Calculated properties

With SevenNet-0 (machine-learned potential), we obtain for Heusler Co2FeGe (-1.2% uniaxial strain parallel to [110]) a volume of 12 Å³ per atom. Calculations on Rh2CuNb3 (C2/m) with hybrid DFT (HSE06) yield a calculated band gap of 0.0 eV. With DFT (r2SCAN), we obtain for FrCs4HBr4 (I4/m) (remark: doubtful) a hole mass (harmonic mean over directions) of 2.774 m_e. With DFT-PBEsol, we obtain for CsGeSbBr6 (P312) (on the lattice of CsSnSbBr6) (remark: without LO-TO splitting) a highest zone-center phonon of 179 cm⁻¹. With DFT-PBEsol, we obtain for Mo2Ti3Nb4 (P-3m1) a bulk modulus of 175 GPa. Calculations on AgCuSi2N2O2 (Pm) with MACE-MPA-0 (machine-learned potential) yield a volume of 14 Å³ per atom. With DFT-PBEsol, we obtain for CsSiTe3 (P-1) a bulk modulus of 13 GPa. Calculations on Ga2S3 (Imm2) (under biaxial strain of +1% in the (001) plane) with GW (G0W0@r²SCAN) yield a calculated band gap of 3.0 eV. As measured, unstrained Ga2S3 (α) has an optical gap of 3.42 eV (77 K). Calculations on TaNb3Ni2 (Fmm2) with DFT (r2SCAN) yield a density of states within about 0.2 eV of the Fermi level of 1.039 states/eV per atom. With DFT-PBEsol, we obtain for SnCa3Sr3S8 (R-3m) (-3% uniaxial strain parallel to [11-20]) an energy relative to the unstrained cell of 5.164 meV/atom and a uniaxial stress, positive in tension of -2.168 GPa. Calculations on Zn2HgS2Te (P3m1) with DFT-PBEsol yield a formation energy of -0.4 eV per atom. Calculations on PtRu3Sc2 (R-3m) with hybrid DFT (HSE06) (remark: without LO-TO splitting) yield a highest zone-center phonon of 295 cm⁻¹. Calculations on Ga2AgSi5 (C2/m) with DFT (LDA) (remark: doubtful) yield a density of states within about 0.2 eV of the Fermi level of 0.327 states/eV per atom. Calculations on ZnAu2SiO4 (I-4) with DFT (r2SCAN) (remark: without LO-TO splitting) yield a highest zone-center phonon of 877 cm⁻¹. Calculations on Pt3WS8 (P-3m1) with rVV10 yield a calculated band gap of 0.0 eV. Calculations on MgSnSe2 (P63mc) with r²SCAN+rVV10 yield a lowest optical phonon at the zone centre (negative if imaginary) of 22.39 cm⁻¹. With DFT-PBEsol, we obtain for TaMoCN (P31m) a formation energy of -0.6 eV per atom. Calculations on TaBiSr2O6 (R-3) with DFT (r2SCAN) yield a formation energy of -2.8 eV per atom. Calculations on PbZn3S4 (P-43m) with DD-r²SCANH yield a calculated smallest direct gap of 2.892 eV. With DFT (r2SCAN), we obtain for L10 GaTi a formation energy of -0.5 eV per atom. With optB88-vdW, we obtain for CdAuRhY (Pmmm) a density of states within about 0.2 eV of the Fermi level of 0.562 states/eV per atom and a mean Fermi velocity of 5.451 10⁵ m/s. With DFT (LDA), we obtain for ordered Mg0.25Hg0.75Se0.5Te0.5 (P3m1) (pressurized to 8 GPa) a volume of 27 Å³ per atom. With DFT (r2SCAN), we obtain for Sc4CSeS2 (P2/m) a density of 4.042 g/cm³, a mean distance to the nearest neighbour of 2.462 Å, a lattice constant a of 6.297 Å, a lattice constant b of 3.597 Å, a lattice constant c of 6.428 Å and a β of the conventional cell of 109.1 °. With DFT (r2SCAN), we obtain for Zn2PdY3 (P4/mmm) a lowest optical phonon at the zone centre (negative if imaginary) of 71.71 cm⁻¹.